First-principles data

Crystal & Symmetry & Case & Functional & Remark & Result \\
\hline
monoclinic Ta2HfMgO8 & P2 & - & PBEsol & - & volumetric mass density 8.325 g cm⁻³; ⟨dNN⟩ 1.953 Å; a-axis length 4.778 Å; b-axis length 5.694 Å; c-axis lattice parameter 5.081 Å; angle β between the conventional lattice vectors a and c 91.34 degrees \\
tetragonal Al6TaTi & P4/mmm & - & PET-MAD-S 1.6 (machine-learned potential) & - & formation energy per atom -0.41 eV/atom \\
tetragonal In2PSb & P-4m2 & - & PBE & - & Hill shear modulus 23.57 GPa; Young's modulus (Voigt–Reuss–Hill average) 60.38 GPa; second-order elastic constant C11 82.01 GPa; second-order elastic constant C12 20.64 GPa; second-order elastic constant C13 34.85 GPa; second-order elastic constant C33 68.34 GPa \\
tetragonal Cu2YLaSb4 & P4mm & - & PBEsol & - & a-axis length 4.291 Å; c-axis lattice parameter 9.977 Å; volumetric mass density 7.611 g cm⁻³; ⟨dNN⟩ 2.871 Å; shortest Cu nearest-neighbour distance 2.635 Å; distance from Cu to its farthest first-shell neighbor 2.636 Å \\
orthorhombic TiTaSi2 & Cmmm & - & PBEsol & - & cell volume per atom 14.9 Å^3/atom \\
TiPd2Ir & Fm-3m & - & optB88-vdW & - & average DOS within approximately ±0.2 eV of the Fermi level 0.896 states/eV per atom; average Fermi velocity 2.868 10⁵ m/s \\
monoclinic SnSiO4 & C2/m & - & PBEsol & - & electron effective mass 0.56 m₀ \\
orthorhombic TiSi & Cmmm & -1% uniaxial deformation along [010] & MACE-MPA-0 (machine-learned potential) & without LO-TO splitting & top zone-centre optical mode 373 cm⁻¹ \\
trigonal AlGaP2 & P3m1 & uniaxial [0001] strain of +1%, laterally clamped & r2SCAN & - & electron effective mass 0.29 m₀ \\
rhombohedral RuSnN2 & R3m & - & PBE & - & average DOS within approximately ±0.2 eV of the Fermi level 0.410 states/eV per atom; average Fermi velocity 2.599 10⁵ m/s \\
rhombohedral CsSe2O6 & R-3m & fixed CsTe2O6 cell & PBE & doubtful & theoretical band gap 0.00 eV \\
Ba2CuTeSe6 & I4/m & at 1.5 GPa & r2SCAN & - & a-axis length 6.701 Å; c-axis lattice parameter 12.39 Å; volumetric mass density 5.610 g cm⁻³; ⟨dNN⟩ 2.698 Å; shortest Cu nearest-neighbour distance 2.373 Å; distance from Cu to its farthest first-shell neighbor 2.373 Å \\
cubic SnZn2Cd & F-43m & - & RPBE & doubtful: the k-mesh, or the interpolation on it, may be too coarse & average DOS within approximately ±0.2 eV of the Fermi level 0.369 states/eV per atom \\
hexagonal InRbSiO4 & P63 & - & MACE-MPA-0 (machine-learned potential) & - & min. optical phonon freq. at Γ (imag. as negative) -27.92 cm⁻¹ \\
orthorhombic SnIn3Au4 & Pmm2 & -3.6% uniaxial deformation along [001] & PBE & - & average DOS within approximately ±0.2 eV of the Fermi level 0.327 states/eV per atom; longitudinal stress in uniaxial tension (+) or compression (−) -1.896 GPa \\
tetragonal AlCuPt2 & P4/mmm & - & revTPSS & - & average DOS within approximately ±0.2 eV of the Fermi level 0.183 states/eV per atom; average Fermi velocity 6.161 10⁵ m/s \\